ωB97M-V//ωB97X-D3(BJ) predicts that gaseous CoI(CO)⁺ (cation of: carbonyliodocobalt) (remark: a ground state's spin is unsure) has a lowest-energy spin multiplicity of 4.

ωB97M-V//r2SCAN+rVV10 with a CCSD(T) cluster correction gives the reaction H2(g) + Cl* → H* + HCl(g) (exchange with a surface group; the two bonds swap partners) at a surface Ge atom next to Ge on Cl-covered Si(001)-2×1 (periodic surface cell, 2.36 nm²) (remark: not checked against measurements) a barrier height referenced to the adsorbed state of 1.95 eV, a TS energy vs. separated reactants of 1.91 eV and a reverse reaction barrier relative to the adsorbed product state of 1.67 eV.

HSE06 gives t-phase HfO2 (space group P42/nmc) with 3.12 cation% In and 3.12 cation% Ta (fully relaxed Hf30InTaO64 supercell, one special quasi-random structure) (remark: not checked against measurements; the tetragonal cell is distorted, and is tetragonal only on average) a calculated band-gap energy (counting any defect levels) of 5.6 eV.

transition-state theory on rev-vdW-DF2//r2SCAN+rVV10 predicts that MoCl5 adsorbed on a full inhibitor layer of benzotriazole (bound by benzotriazole + OH* → C6H4N3* + H2O; 2.1 per nm²), less one molecule per cell, on amorphous SiO2 with 4.1 OH per nm² (1.45 nm² cell, gas at 10 Pa) (remark: not checked against measurements; one patch of a glass that a learned potential made; the reference layer relaxed to a lower form; the slab has a lower form; with estimated vibrations) has a log10 of the equilibrium fractional coverage by the intact molecule at 400 °C, ignoring reactions of -7.6.